DFT results

Task: estimate the transition-state theory on PBEsol result for isolated Ni_ad on pseudomorphic Ni_2ML/Cu(111) (remark: not checked against measurements; the added element's arrangement is assumed).
Answer: rate per path of hopping in the easiest direction (25 °C) 1.2e+11 s⁻¹